Calculated properties

compound, symmetry, functional, remark, net spin moment [μB per atom]
Na2PdCuH6, Fm-3m, r2SCAN, -, 0.00
NaLa2Zn5I2, R-3m, r2SCAN, -, 0.00
Hf3CTe, Cmcm, r2SCAN, -, 0.00
Yb2PbH2, I4/mmm, r2SCAN, the magnetic order is undecided, 0.09
ThNF, R-3m, r2SCAN+D4, -, 0.00
LiRh4AlGe2, R-3m, r2SCAN, -, 0.00
HgAlS2, C2, r2SCAN+rVV10, -, 0.00
ThO2, Fm-3m, r2SCAN, -, 0.00
NaBF4, Pmn21, r2SCAN, -, 0.00
Nb3Pd8In7, P4/mmm, r2SCAN, -, 0.00
CsLiTeO3, R3m, r2SCANh, -, 0.00
Li4Br3Cl, I-42m, r2SCAN+rVV10, -, 0.00
Y2TlGe2, P4/mbm, r2SCAN, -, 0.00
AgTe3, R-3m, optB86b-vdW, -, 0.00
KYCdTe3, Cmcm, r2SCAN+rVV10, -, 0.00
AuGeAs, R3m, optB86b-vdW, -, 0.00
Nb2CS MAX phase, P63/mmc, r2SCAN, -, 0.00
AlSb2S4Cl, C2/m, r2SCAN+rVV10, -, 0.00
Pb2SnF6, Cmcm, r2SCAN+rVV10, -, 0.00
ScNiPH, P-6m2, r2SCAN, -, 0.00
NaTaO3, R3m, r2SCAN, -, 0.00
SrSb4, Im-3m, r2SCAN+rVV10, -, 0.00
Y2BeO4, Pnma, r2SCAN, -, 0.00
KAuSe, Pmma, r2SCAN, -, 0.00
Mg3SbAs, R-3, r2SCAN, -, 0.00
Li4LaBi3, P4/mmm, PBE, -, 0.00
La3Mg, Pm-3m, r2SCAN+rVV10, -, 0.00
CaGe2O5, P-1, r2SCAN, -, 0.00
scheelite-type LiYW2O8, I-4, r2SCAN, -, 0.00
Cu3GaTe2I2, P-4m2, HSE06, -, 0.00
LaRuGe3, I4mm, PBEsol, -, 0.00
Mg3N2, P-3m1, HSE06, -, 0.00